Simulation summary

| compound | space group | functional | formation energy from the elements [eV per atom] |
|---|---|---|---|
| Cu₂CdGeTe₃S | Cm | r2SCANh | -0.32 |
| Y5SiSe4 | I4/m | r2SCAN | -1.88 |
| Ruddlesden-Popper Sr₂MnO₄ | - | r2SCAN | -2.77 |
| TlLaTe2 | R-3m | r2SCAN+rVV10 | -1.32 |
| ErBiO₃ | R3c | r2SCAN | -2.58 |
| SnTaS₂ | P6₃/mmc | r2SCAN+rVV10 | -0.97 |
| TiV₃ | Cmmm | r2SCAN | 0.06 |
| Zr2TiN2 | C2/m | r2SCAN | -1.64 |
| Hf₅Ge₃ | P6₃/mcm | r2SCAN+rVV10 | -0.77 |
| MgMnGe | P4/nmm | r2SCAN | -0.31 |
| Bi₂P₂S₃ | R-3m | optB86b-vdW | -0.14 |
| BeZnSi₂P₄ | I-4 | r2SCAN | -0.42 |